DFT results

Compound & Symmetry & Method & Remark & Mixing enthalpy with respect to C2/m Ti$_{6}$C$_{3}$N$_{2}$ and C2/m Ti$_{6}$Si$_{3}$N$_{2}$ [meV per atom] \\
\hline
Ti$_{6}$Si$_{2}$CN$_{2}$ & C2 & r2SCAN & doubtful: the cell and its end members may not have kept one structure & 221.4 \\